[MACE-MPA-0 (machine-learned potential)] NbCo in R3̄m, no. 166 (remark: doubtful: it relaxed to a cell whose proportions differ from the given one's by over 8%): total energy with respect to the Pmma structure = 296.3 meV per atom
[r2SCAN+rVV10] cubic germanium monoselenide: total energy with respect to the Pmma structure = 17.48 meV per atom